First-principles data

Crystal; Space group; Method; Result
K₄As₂O₇; C2/c; DFT-r2SCAN; "K 3p PDOS per atom integrated over occupied states 6.0; normalized first moment of the occupied K 3p projected density of states about the VBM -11.22 eV; As 4s PDOS per atom integrated over occupied states 0.5; normalized first moment of the occupied As 4s projected density of states about the VBM -7.55 eV; As 4p PDOS per atom integrated over occupied states 1.2; normalized first moment of the occupied As 4p projected density of states about the VBM -3.82 eV"
RbY(SeO₃)Cl₂; P1̄; r2SCAN with spin–orbit coupling; r2SCAN Eg w/ SOC 4.92 eV